{"compound": "B in the Σ = 5 (210) symmetric tilt boundary of fcc Rh, tilt axis [001]", "system": "interstitial, 1.24 solute atoms per nm²", "method": "DFT-r2SCAN", "shortest B-Rh distance [Å]": 2.05, "Bader charge of the B solute [e]": 0.25, "expansion normal to the boundary, relative to the clean one [Å]": 0.07}
{"compound": "gaseous HfCpH2", "system": "name: (cyclopentadienyl)dihydridohafnium", "method": "B2GP-PLYP-D3(BJ)//ωB97X-D3(BJ)", "remark": "not checked against measurements", "vertical ionization energy [eV]": 6.61, "adiabatic ionization energy [eV]": 6.32, "vertical electron affinity [eV]": 0.31}